First-principles data

Crystal & Space group & Functional & Remark & Result \\
\hline
PuWO6 & R-3 & r2SCAN meta-GGA & - & mean electron effective mass 2.30 m_e \\
intermetallic SrFeSn$_3$ & I4mm, No. 107 & r2SCAN meta-GGA & - & nearest neighbours (Fe–Sn) 2.52 Å; nearest neighbours (Sr–Sn) 3.49 Å \\
intermetallic NbCoNiPt & Pmmm, No. 47 & r2SCAN meta-GGA & - & states at the Fermi level per eV per atom of its element (Nb 4d) 0.50; states at the Fermi level per eV per atom of its element (Co 3d) 0.26; states at the Fermi level per eV per atom of its element (Ni 3d) 0.22; states at the Fermi level per eV per atom of its element (Pt 5d) 0.12 \\
magnesium manganese telluride MgMn$_3$Te$_4$ & P$\bar{4}$m2, No. 115 & r2SCAN+rVV10 & - & field gradient Vzz (Mg) -0.197 ×10²¹ V/m²; field gradient's asymmetry (Mg) 0.00; quadrupole coupling size (Mg) 0.950 MHz; highest NQR line (Mg) 0.285 MHz \\
calcium iridium aluminum silicide Ca$_2$Ir$_4$AlSi$_3$ & P$\bar{4}$m2, No. 115 & r2SCAN meta-GGA & - & quadrupole coupling size (Al) 2.35 MHz; highest NQR line (Al) 0.704 MHz \\
yttrium iron silicide YFe$_3$Si$_2$ & P6$_3$/mmc, No. 194 & r2SCAN meta-GGA & - & mean Bader basin volume (Y) 15.6 Å³; mean Bader basin volume (Fe) 12.8 Å³; mean Bader basin volume (Si) 17.9 Å³ \\
tetragonal BaGeLi2Te4 & I-42m & r2SCAN+rVV10 & - & electron mass (in the ab plane) 0.34 m_e; electron mass (along c) 0.28 m_e \\
CsNaPH & P3m1, No. 156 & r2SCAN+rVV10 & - & volume 27 Å³/atom \\
intermetallic Pr$_3$NiGa$_{10}$ & Pmmm, No. 47 & r2SCAN meta-GGA & metallic, and in good metals electrons carry most of the heat & electronic thermal conductivity by Wiedemann Franz at 300 K 20 W/(m K); bulk over shear modulus 1.45; longitudinal sound speed 4.79 km/s; transverse sound speed 2.87 km/s; mean sound speed 3.18 km/s; Debye temperature 349 K; minimum lattice thermal conductivity 0.80 W/(m K) \\
intermetallic Sc$_2$ZrRu & Immm, No. 71 & r2SCAN meta-GGA & - & mean interband ε2 from 800 to 2500 nm 26 \\
rubidium copper ruthenium oxide RbCuRu$_2$O$_8$ & R$\bar{3}$, No. 148 & r2SCAN meta-GGA & - & nearest neighbours (Ru–O) 1.73 Å; nearest neighbours (Cu–O) 2.02 Å; nearest neighbours (Rb–O) 3.01 Å \\
YTiSb & P4/nmm & r2SCAN meta-GGA & - & log moment slope with log volume 1.43; hydrostatic bulk modulus 87.9 GPa \\
rubidium indium neptunium sulfide Rb$_3$InNp$_3$S$_8$ & R$\bar{3}$m, No. 166 & r2SCAN+rVV10 & - & sizes of spin moments (with spin-orbit coupling, Np) 3.27 μB; net spin moment (with spin-orbit coupling) 10.61 μB per formula unit \\
intermetallic Ca$_2$YMg$_5$ & I4/mmm, No. 139 & r2SCAN meta-GGA & - & unscreened plasma energy of free electrons 4.05 eV; least unscreened plasma energy over polarisations 3.91 eV; lowest plasmon 10.40 eV; plasmonic quality −ε1/ε2 at 633 nm 0.67; sunlight absorbed by an opaque piece 34 %; daylight through a 10 nm film 33 % \\
TlC$_3$H$_2$S & P$\bar{1}$, No. 2 & r2SCAN meta-GGA & - & electron mass (at 16° from b) 0.35 m_e; electron mass (at 19° from the normal to the ab plane) 1.0 m_e; electron mass (at 7° from the normal to the bc plane) 2.2 m_e \\
cesium chromium fluoride Cs$_3$CrF$_7$ & Pbam, No. 55 & r2SCAN+U & - & mean spins with what they induce (Cr) 2 μB \\